Calculations on a vertical PtTeSe/HfSe2 heterostructure of monolayers with HSE06 with r2SCAN's spin-orbit shift yield a calculated lower sheet's gap of 1.13 eV and a calculated upper sheet's gap of 1.13 eV.
Calculations on Ba2ZnN2(001) [I4/mmm] on top of ZnAl2Te4(100) [I-4] with r2SCAN+rVV10 yield a work of separation of 0.461 J/m², a shortest distance across of 2.97 Å and an interface dipole of -3.03 eV.
With r2SCAN+rVV10 with HSE06 band edges, we obtain for a film of Au(001) on BaO-terminated BaZrO3(001) (cubic perovskite type) an electron barrier of 2.34 eV.
With r2SCAN+rVV10, we obtain for a vertical Bi2Te2Se/GaS heterostructure of monolayers a binding energy of 13.0 meV/Å², a spacing of 3.55 Å and an interface dipole of 0.0132 eV.
With r2SCAN+rVV10, we obtain for monolayer MoTe2 on Rh(111) a unrelaxed work of separation of 1.69 J/m², a spacing of 2.40 Å, a work function of the contact of 5.24 eV and a change of vacuum level on adding the sheet of -0.830 eV.
With r2SCAN+rVV10, we obtain for Fm-3m Al(100) on Pnma CaH2(011), fit 3 a shortest distance across of 1.75 Å and an interface dipole of 1.37 eV.
With r2SCAN+rVV10, we obtain for CaI2(0001) [P-3m1] on top of GaSb(111)A [F-43m] a work of separation of 0.113 J/m², a shortest distance across of 3.82 Å and an interface dipole of -0.147 eV.
Calculations on BiScO3/BaTiO3, strained to BaTiO3 (001) with a dielectric-dependent hybrid with spin–orbit coupling yield a hole barrier from the first layer into the second of 0.690 eV, a calculated first layer's gap of 3.52 eV and a calculated second layer's gap of 3.19 eV.
Calculations on BaMoO3(111) [Pm-3m] on top of MgPdF6(0001) [R-3] with r2SCAN+rVV10 (remark: this method failed a lab check: work of separation) yield a work of separation of 5.77 J/m².
With a dielectric-dependent hybrid with spin–orbit coupling, we obtain for β-AlInxGa1−xO3 (x = 0.5)/β-AlxIn1−xGaO3 (x = 0.5), strained to β-Ga2O3 (001) (remark: this method failed a lab check: barrier for holes) a hole barrier from the first layer into the second of -0.156 eV.
Calculations on Pt3Si(110) [C2/m] on top of ScCl3(0001) [R-3] with r2SCAN+rVV10 (remark: this method failed a lab check: work of separation) yield a work of separation of 0.351 J/m².
Calculations on ZnTe(110) [F-43m] on top of BiInO3(010) [Pna2_1] with r2SCAN+rVV10 yield a work of separation of 1.02 J/m², a shortest distance across of 1.94 Å and an interface dipole of 0.321 eV.
With r²SCAN, we obtain for Pt on amorphous Al2O3 (remark: a learned potential made the glass; this method failed a lab check: effective work function on HfO₂) an effective work function of 5.49 eV.
Calculations on Pd(111) on PbWO4(001) (scheelite structure) with r2SCAN+rVV10 yield a spacing of 2.16 Å.
Calculations on Al4C3(0001) [R-3m] deposited on SnO2(101) [P4_2/mnm] with r2SCAN+rVV10 with HSE06 band edges yield a valence offset (film less substrate) of 2.88 eV and a conduction offset (film less substrate) of 2.17 eV.
With r2SCAN+rVV10 with HSE06 band edges, we obtain for R3m KNO3(11-20) on Fm-3m BaSe(100) a valence offset (film less substrate) of -3.12 eV and a conduction offset (film less substrate) of -0.732 eV.
Calculations on LaCu2(0001) [P6/mmm] on top of KF(100) [Fm-3m], lattice match 2 with r2SCAN+rVV10 yield a shortest distance across of 2.25 Å and an interface dipole of 2.10 eV.
With r2SCAN+rVV10 with HSE06 band edges, we obtain for YNiSb(110) [F-43m] deposited on LaCuOSe(100) [P4/nmm] a valence offset (film less substrate) of 1.50 eV and a conduction offset (film less substrate) of -0.727 eV.
Calculations on NbN(100) [Fm-3m] on top of Pb(100) [Fm-3m] with r2SCAN+rVV10 yield a work of separation of 1.02 J/m², a shortest distance across of 2.60 Å and a contact potential of -0.902 eV.
Calculations on CsAu(110) [Pm-3m] deposited on WSe2(0001) [P6_3/mmc] with r2SCAN+rVV10 with HSE06 band edges yield a valence offset (film less substrate) of 1.02 eV and a conduction offset (film less substrate) of 0.676 eV.
With r2SCAN+rVV10 with HSE06 band edges, we obtain for GeTe(110) [Fm-3m] deposited on PrScO3(001) [Pnma] (remark: 4f levels left out) a valence offset (film less substrate) of 3.43 eV and a conduction offset (film less substrate) of -2.35 eV.
Calculations on Nb2GaC(0001) [P6_3/mmc] on top of RbErS2(0001) [R-3m] with r2SCAN+rVV10 yield a shortest distance across of 3.71 Å and an interface dipole of 3.15 eV.
With r2SCAN+rVV10, we obtain for Bi2O2Se(103) [I4/mmm] on top of ZnSe(110) [F-43m] a work of separation of 0.533 J/m², a shortest distance across of 1.97 Å and an interface dipole of -0.726 eV.
Calculations on GeTe(110) [Fm-3m] on top of CuInSe2(110) [I-42d] with r2SCAN+rVV10 yield a work of separation of 0.654 J/m², a shortest distance across of 2.75 Å and an interface dipole of -0.255 eV.
With r2SCAN+rVV10 with HSE06 band edges, we obtain for the Ir(111) [Fm-3m]/BaMg2Sb2(10-11) [P-3m1] contact, lattice match 2 (remark: this method failed a lab check: a barrier's change between two metals on one substrate) an electron barrier of 0.354 eV and a hole barrier of 0.812 eV.
With r2SCAN+rVV10 with HSE06 band edges, we obtain for a 1T-TaSe2 contact to TiS3 monolayer (remark: this method failed a lab check: a barrier's change between two contacts, against spectra) an electron barrier of 0.428 eV and a hole barrier of 0.687 eV.
With r2SCAN+rVV10, we obtain for Re(10-11) [P6_3/mmc] on top of Sc2O3(110) [Ia-3] (remark: this method failed a lab check: work of separation) a work of separation of 2.04 J/m².
Calculations on Ir(111) on In2O3(01−12) (corundum structure) with r2SCAN+rVV10 with HSE06 band edges yield an electron barrier of 0.148 eV.
With r2SCAN+rVV10, we obtain for Pt2Ge(11-21) [P-62m] on top of Mg(10-11) [P6_3/mmc] a work of separation of 2.85 J/m², a shortest distance across of 2.59 Å and a contact potential of 1.40 eV.
Calculations on Mn3Co4Ge (I4/mmm) with r²SCAN yield an energy of formation of -0.19 eV per atom.
Calculations on the MoO2(100) [P2_1/c]/HfO2(210) [Pca2_1] contact, lattice match 2 with r2SCAN+rVV10 with HSE06 band edges (remark: this method failed a lab check: a barrier's change between two metals on one substrate) yield an electron barrier of 2.71 eV and a hole barrier of 3.33 eV.
Calculations on P63/mmc Er(10-11) on Cmcm NaAlF4(010) with r2SCAN+rVV10 (remark: this method failed a lab check: work of separation) yield a work of separation of 0.356 J/m².